crystal & space group & theory & remark & energy of mixing from Sr2AlNbO6 and Ba2AlNbO6 in the Fm-3m structure [meV/atom] \\
\hline
BaSrAlNbO$_6$ & F$\bar{4}$3m, No. 216 & LDA & doubtful: the cell and its end members may not have kept one structure & 8.82 \\